Simulation summary

compound & system & theory & remark & energy of the crystal that it was cut from relative to the bulk monoclinic (P21/c) phase [meV per cation] \\
\hline
unsupported 7-cation-layer (001) slab cleaved from ferroelectric o-Hf0.5Zr0.5O2 (Pca21) & [001] polar axis, Hf and Zr on alternating atomic planes, pristine surfaces identified by the unrelaxed slab's polarization & LDA on r2SCAN+rVV10 geometries & not checked against measurements & 43.9 \\
unsupported 16-cation-layer (101) slab cleaved from ferroelectric o-ZrO2 (Pca21) & polar axis [001], no adsorbates, faces labeled by the initial (as-cut) polarization direction & PBEsol on r2SCAN+rVV10 geometries & not checked against measurements & 52.3 \\
a free-standing (101) film of 8 cation layers cut from polar orthorhombic (Pca21) HfO2 & polar axis c, with 1 HF taken up on each face per 36 Å² cell & one-shot HSE06 on r2SCAN+rVV10 orbitals and geometries & not checked against measurements & 71.9 \\